Computed values

* aqueous cleavage of the Ga-O bond of Ga(OH)2(H2O)-OIn(OH)2(H2O) (a cluster model of an oxide of In, Ga, Zn or Sn, such as IGZO or ITO) by H2O2 (keeping its O-O bond), 3 further explicit waters, etchant at 1 mol/L, a path on which the metal first binds the new group: r²SCAN-D4/SMD//B3LYP-D4 (remark: this method missed its lab check; includes the metal's uptake of water; the metal may hold too few waters; forms with a further bridge, which can be much lower, were left out) ΔG(separated reactants → reactant complex) at 25 °C -44.2 kJ mol⁻¹, Gibbs free energy of the first transition state (Ga-O bond formation and H transfer) relative to the separated reactants at 25 °C -30.3 kJ mol⁻¹, ΔG(INT) relative to isolated reactants (bond unbroken, new metal-bound group other than H₂O, T = 25 °C) -39.7 kJ mol⁻¹, free energy of the second transition state (Ga–O bond breaking) relative to the isolated reactants at 25 °C -10.6 kJ mol⁻¹, ΔG(separated reactants → product complex) at 25 °C -32.7 kJ mol⁻¹
* polar orthorhombic (Pca21) ZrO2 with Gd on 6.25% of the cation sites and compensating vacancies on 1.56% of the O sites, (111) film at -1% biaxial strain, one quasi-random Zr30Gd2O63 cell, single domain, axis 1 the long one and 3 along the polarization as counted from fluorite: r²SCAN+rVV10 (remark: not checked against measurements) C44 74 GPa, C55 79 GPa, C66 114 GPa
* CH3C(C)C(CH)CH3(ads) → CH3C(C)CCH3(ads) + CH(ads) on Ru(0001): RPBE//rev-vdW-DF2 (remark: not checked against measurements) reaction energy at infinite separation of the adsorbed species 0.14 eV
* TiAl3 [I4/mmm], Au migration by the vacancy mechanism, on Al's site, paired with a vacancy of Al: RPBE on r²SCAN geometries (remark: not checked against measurements; activation energies built on it missed their lab check) barrier to migration parallel to the (001) plane 1.26 eV, upper limit on the migration energy for diffusion in all three dimensions 1.78 eV, highest saddle-point energy for solute jumps, relative to the most stable solute–vacancy pair 1.26 eV
* tetragonal Bi2PdO4 [I4cm], r2SCAN structure: r²SCAN + Boltzmann transport with a constant relaxation time (remark: this method missed its lab check on Hall coefficients for a constant mean free path; it has a gap, or nearly one, in some functional, so may be no metal) low-field Hall coefficient R0 for H ∥ a at T = 295 K 14.2 ×10⁻¹⁰ m³/C, ordinary Hall resistivity per unit field ρH/B at 295 K for weak B along c (negative for electron-like conduction) -55.7 ×10⁻¹⁰ m³/C, direction-averaged ordinary low-field Hall coefficient RH at 295 K (negative for electrons) -9.14 ×10⁻¹⁰ m³/C
* Rh(acac)(CO)2 on Rh(211), acac: acetylacetonate: rev-vdW-DF2 (remark: some starts fell apart, so it may be short-lived) shortest bond between an Rh atom of the adsorbate and an Rh atom of the surface 2.73 angstrom, shortest interfacial C–Rh bond, adsorbate C to surface Rh 1.98 angstrom, shortest interfacial O–Rh bond, adsorbate O to surface Rh 2.00 angstrom, longest carbon-carbon bond length in the adsorbate 1.51 angstrom, Rh–O bond length in the adsorbate 2.18 angstrom, maximum C–O bond distance in the adsorbate 1.31 angstrom
* gas-phase DEA reaction RuCl3(NH2) + e⁻ → RuCl2(NH2)⁻ + Cl: PBE0-D3(BJ)//ωB97X-D3(BJ) (remark: not checked against measurements) 0 K thermochemical threshold energy 0.23 eV
* aqueous Nb-O scission with HF as the etching species (NbO(OH)2-ONbO(OH)2 cluster for Nb2O5), 3 further explicit waters, etchant at 1 mol/L, a path on which the metal first binds the new group: r²SCAN-D4/SMD//B3LYP-D4 (remark: this method missed its lab check; includes the metal's uptake of water; the metal may hold too few waters; forms with a further bridge, which can be much lower, were left out) ΔG(separated reactants → reactant complex) at 25 °C 1.3 kJ mol⁻¹, ΔG(separated reactants → TS1) for Nb-F formation with 2 H transfers at 25 °C 20.0 kJ mol⁻¹, ΔG(INT) relative to isolated reactants (bond unbroken, new metal-bound group other than H₂O, T = 25 °C) -34.8 kJ mol⁻¹, ΔG(separated reactants → product complex) at 25 °C -20.5 kJ mol⁻¹
* OH-terminated amorphous SiO2 (4.1 OH nm⁻²), trichloro(propyl)silane adsorbed, 1.45 nm² cell: HSE06-D3(BJ)//r²SCAN+rVV10 (remark: not checked against measurements; one patch of a glass that a learned potential made; the slab has a lower form) ΔE_ads for the molecularly adsorbed state (negative = stable) -0.99 eV
* silicon, Si-B pair (Si(i)–B(Si)), charge 0, spin 1/2, about Cs symmetry, nucleus: Si with 4 Si at 2.32 to 2.35 Å, 6.67 Å from the atom with the most spin: DD-PBE0 on HSE06 geometries (remark: this charge is never the stable one) site spin magnetisation (Voronoi-cell integration) 0.021 electrons
* CH-covered Mo(111), 1.2 nm² cell: RPBE//rev-vdW-DF2 (remark: the surface itself rearranges; at best metastable in rev-vdW-DF2; lies above a mixture of thinner and denser layers in rev-vdW-DF2) average formation energy per adsorbate with respect to CH4 and H2 gases, 9.2 adsorbates/nm² 1.24 eV
* melt-quenched amorphous InGaZnO4 (quench rate 270 K/ps), O atom (bonded to 1 In, 2 Ga and 1 Zn; 3.98 Å from the defect) at interstitial H (charge -1; as a hydroxyl; nearest metals Ga at 2.3 Å, Ga at 2.8 Å, In at 3.3 Å, In at 3.3 Å and In at 3.6 Å): LAK on r²SCAN geometries (remark: such values missed their lab check; a learned potential made the glass; metals trap two of the electrons, and in HSE06 such forms are almost never as stable as charge +1) oxygen-17 quadrupolar coupling C_Q -1.73 MHz
* pair of bare Mo(110) and, as its reference, amorphous SiO2 with 4.1 OH/nm², initial uptake of MoOCl4 after the inhibitor butanal (100 Pa; a full layer wherever it stays), precursor at 10 Pa: transition-state theory on rev-vdW-DF2//r²SCAN+rVV10 (no better than guessing on published processes) (remark: this method missed its lab check on sticking probabilities; first steps on ideal surfaces, not a film's selectivity; one patch of a glass that a learned potential made; the limits are for a further step that takes 1 s or no time; the slab has a lower form; this approach missed its lab check on selectivity; uptake on Mo(110) is rough) lower bound on the base-10 logarithm of the uptake rate on Mo(110) relative to SiO2 at 250 °C -9.7, lower bound on the base-10 logarithm of the uptake rate on Mo(110) relative to SiO2 at 400 °C -7.7, lower bound on the base-10 logarithm of the uptake rate on Mo(110) relative to SiO2 at 550 °C -7.3, upper limit of log10 of the uptake rate on Mo(110) over that on SiO2 at 250 °C 2.3, upper limit of log10 of the uptake rate on Mo(110) over that on SiO2 at 400 °C -6.1, upper limit of log10 of the uptake rate on Mo(110) over that on SiO2 at 550 °C -4.9
* wurtzite AlN doped with 4.17% Sb on the cation sites, stress-free, one quasi-random Al46Sb2N48 cell: r2SCAN (remark: not checked against measurements) a-axis lattice parameter 3.122 angstrom, lattice constant c 5.054 angstrom
* gas-phase ion-pair formation e⁻ + BMe2(OSiH3) → BMe(OSiH3)⁺ + CH3⁻ + e⁻: r²SCAN-D4//ωB97X-D3(BJ) (remark: not checked against measurements) 0 K thermochemical threshold energy 9.86 eV
* a free-standing (001) film of 6 cation layers cut from α-PbO2-type (Pbcn) GeO2, indexed on a 4.3 × 5.3 × 4.8 Å cell, bare: r²SCAN+rVV10 (remark: not checked against measurements) ECoN in cation layer 1 from the surface (mean of both sides) 4.0, ECoN in cation layer 2 from the surface (mean of both sides) 6.0, ECoN in cation layer 3 from the surface (mean of both sides) 6.0
* amorphous In-Ga-Zn oxide (In:Ga:Zn = 2:1:1), O atom (bonded to 3 In; 3.20 Å from the defect) at interstitial H (charge -1; as H on metal; nearest metals In at 1.8 Å, In at 2.3 Å, Zn at 2.4 Å, Zn at 3.0 Å and Zn at 3.1 Å): HSE06 on r²SCAN geometries (remark: such values missed their lab check; a learned potential made the glass; usually not the lowest form at this charge) oxygen-17 quadrupolar coupling C_Q 4.86 MHz
* the aqueous cleavage of the Si-H bond of SiH2(GeH3)-H (a cluster model of SiGe) by HF, 3 further explicit waters, etchant at 1 mol/L, associative path: LC-ωPBE-D3(BJ)/SMD//B3LYP-D4 (remark: this method missed its lab check; the change with temperature is unreliable) log10 of the per-bond transition state theory rate in s⁻¹ at 80 °C in 1 M etchant -0.7
* indium gallium oxide (amorphous, 1 In per 2 Ga), Ga atom (bonded to 4 O; 3.04 Å from the defect) at an O vacancy holding two H (charge +2; as one H on metal and a hydroxyl; the missing O was bonded to 4 Ga; nearest metals Ga at 1.8 Å, Ga at 2.0 Å, Ga at 2.2 Å, Ga at 2.2 Å and Ga at 3.3 Å): LAK on r²SCAN geometries (remark: such values missed their lab check; a learned potential made the glass) gallium-71 quadrupolar coupling C_Q 11.6 MHz
* gaseous RuS, name: ruthenium monosulfide: B2GP-PLYP-D3(BJ)//ωB97X-D3(BJ) (remark: not checked against measurements; a ground state's spin is unsure) adiabatic IE 8.42 eV
* W(110) with adsorbed CH3C(CH3)NH: optB88-vdW//rev-vdW-DF2 (remark: the same calculation in rev-vdW-DF2 missed its lab check) ΔE_ads (negative for stable adsorption) -2.24 eV, formation energy referenced to gas-phase CH4, NH3 and H2 0.84 eV
* aqueous oxidation of the Si-H bond of Si(AsH2)(SiH3)(OH)-H (a cluster model of silicon with arsenic) by H2O2, 3 further explicit waters, etchant at 1 mol/L, multistep oxidation: ωB97M-V/C-PCM//B3LYP-D4 (remark: this method missed its lab check) ΔG(separated reactants → reactant complex) at 25 °C 22.7 kJ mol⁻¹, ΔGIM relative to the sum of the isolated reactants (adduct intermediate, T = 25 °C) 72.7 kJ mol⁻¹, ΔG(TS2) vs. separated reactants (O–H formation, Si–H and O–O scission, H transfer, 25 °C) 131.1 kJ mol⁻¹, ΔG(separated reactants → product complex) at 25 °C -423.3 kJ mol⁻¹
* gas-phase reaction RuCpI(CO)2 → RuCpI(CO) + CO: ωB97M-V//PBE0-D3(BJ) (remark: this method missed its lab check) reaction enthalpy for bond cleavage at 298 K 159.8 kJ mol⁻¹, Gibbs free energy of reaction at 298 K and 1 bar 112 kJ mol⁻¹, Gibbs free energy of reaction at 500 K and 1 bar 79 kJ mol⁻¹, Gibbs free energy of reaction at 700 K and 1 bar 47 kJ mol⁻¹
* LaAlO3 (amorphous), reaction La-O + NH3 → La-NH2 + H-O of one molecule with one La-O bond, at one 2.79 Å bond picked for a low transition state, with the attacked La bonded to 6 O, and the leaving O to 4 La at angles of 87°, 127° and 130° to the bond: transition-state theory on r²SCAN+rVV10 (remark: not checked against measurements; a learned potential made the glass; other bonds change too; the search is unsure in glasses with a metal; the attacked bond doesn't fully break; no tunnelling or back reaction) base-10 logarithm of the unimolecular rate constant in s⁻¹ for reaction of the pre-reactive complex at 400 °C 10.8, log10 of the reaction rate per bond in s⁻¹ at 400 °C, in equilibrium with the gas at 1 bar 7.9, base-10 logarithm of the unimolecular rate constant in s⁻¹ for reaction of the pre-reactive complex at 900 °C 11.9, log10 of the reaction rate per bond in s⁻¹ at 900 °C, in equilibrium with the gas at 1 bar 6.5